Computed values

Crystal & Space group & Functional & Result \\
\hline
Sr2Au3AlGe4 & P-4m2 & r2SCAN meta-GGA & D(E_F) with spin-orbit interaction 0.26 per eV per atom \\
BaMn(PO4)2 & C2/m & r²SCAN+U & average Bader charge of Ba 1.72 e; average Bader charge of Mn 2.15 e; average Bader charge of P 3.88 e; average Bader charge of O -1.45 e \\